crystal & system & functional & remark & energy to detach one atom as an isolated adatom [eV] \\
\hline
a 6-atom Al cluster on bare rutile TiO2(110) & lowest form found, unreacted with the surface & r²SCAN+rVV10 & this method missed its lab check; an atom lies within the surface; a much lower form counts as reacted only by a slightly stretched bond; includes the cost of raising sunken adatoms to the surface; includes a change of depth between the clusters; the intact adatom is only metastable; rests on an intact structure that is metastable against reacting with the surface; depends on the slab's thickness & -4.84 \\
Ir_4 on NH-terminated TiN(111), NH filling every site of the next N layer & lowest-energy structure found, unreacted with the surface & r²SCAN+rVV10 & this method missed its lab check; a much lower form counts as reacted only by a slightly stretched bond; rests on an intact structure that is metastable against reacting with the surface; an idealized termination & 2.00 \\